Calculated properties

r2SCAN predicts that a Ga atom (bonded to 4 O; 3.74 Å from the defect) at an O vacancy holding one H (charge +1; as H on metal; the missing O was bonded to 1 In, 1 Ga and 1 Zn; nearest metals Ga at 1.7 Å, Zn at 2.0 Å, In at 2.3 Å, Ga at 2.8 Å and Ga at 3.3 Å) in InGaZnO4 (amorphous, low density, 5.53 g/cm³) (remark: not checked against measurements; a learned potential made the glass; includes a lasting rearrangement of the glass; without the cell's charged background, about 0.2 eV higher per unit of positive charge; with the core hole its sign may differ) has an initial-state Ga 1s core-level shift (CLS) from the mean Ga binding energy in the defect-free film of 0.71 eV and a ΔE_B(Ga 1s, initial state) with respect to the same site in the defect-free cell of 0.26 eV. r2SCAN predicts that a Ga atom (neighbours O at 1.84, 1.90, 1.94, 1.96 and 2.03 Å; nearest metal Ga at 2.92 Å; 2.51 Å from the defect) at interstitial H (charge +1; as a hydroxyl; nearest metals Ga at 2.5 Å, Ga at 2.5 Å, Ga at 2.7 Å, Ga at 2.7 Å and Ga at 2.8 Å) in amorphous InGaZnO_x (In/Ga/Zn molar ratio 1/4/1) (remark: not checked against measurements; a learned potential made the glass; without the cell's charged background, about 0.2 eV higher per unit of positive charge; with the core hole its sign may differ) has an initial-state Ga 1s core-level shift (CLS) from the mean Ga binding energy in the defect-free film of 0.24 eV and a ΔE_B(Ga 1s, initial state) with respect to the same site in the defect-free cell of 0.66 eV.